First-principles data

a-Te0.3Sb0.28Ge0.22Si0.2 was studied in r²SCAN+rVV10 (remark: a learned potential made the glass), where its mass density equals 5.206 g/cm3, its modulus of elasticity equals 37.5 GPa, its mean coordination equals 3.17, its mean bond length equals 2.641 Å and its E_form equals 0.104 eV atom⁻¹.